CdRh2In (Fm-3m) / PET-OMAD-S (machine-learned potential) / volume per atom 16 Å3/atom
Al$_{2}$GaP$_{3}$ (I$\bar{4}$m2) / PET-MAD-S 1.6+D3(BJ) (machine-learned potential) / volume per atom 20 Å3/atom